At the rev-vdW-DF2 level, CH$_3$N(CH)CH$_2$CH$_2$N(CH$_3$)CH$_3$(ads) on CoAl(110) with Al/Co termination (remark: some starts fell apart, so it may be short-lived) shows a nearest-neighbour C_ads–Co_surf distance of 1.86 angstrom, a nearest-neighbour C_ads–Al_surf distance of 2.53 angstrom, a nearest-neighbour H_ads–Co_surf distance of 1.55 angstrom, a C-H bond length of the adsorbed species of 1.29 angstrom, a longest C-N bond length in the adsorbate of 1.48 angstrom and an internal C-C bond length of the adsorbate of 1.53 angstrom.
According to rev-vdW-DF2, CH$_3$CHC(ads) on Co(0001) has a nearest-neighbour C_ads–Co_surf distance of 1.87 angstrom, a longest intra-adsorbate C-C bond length of 1.51 angstrom and a C-H bond length of the adsorbed species of 1.10 angstrom.
At the rev-vdW-DF2 level, CH$_2$CCCCH$_2$(ads) on CoSi$_2$(110) with Co/Si termination shows a nearest-neighbour C_ads–Co_surf distance of 2.07 angstrom, a nearest-neighbour C_ads–Si_surf distance of 1.88 angstrom, a longest C-H bond length in the adsorbate of 1.10 angstrom and a longest intra-adsorbate C-C bond length of 1.45 angstrom.